Simulation summary

Calculations on cubic antiperovskite Sr₃PN with r2SCAN yield a B_0 of 54 GPa.

Calculations on BaPd₅Si₂ in Immm with r2SCAN yield a B_0 of 95 GPa.

Calculations on In2AlN3 in Cmc21 with r2SCAN yield a B_0 of 162 GPa.

Calculations on TaVAl in Imma with r2SCAN yield a B_0 of 171 GPa.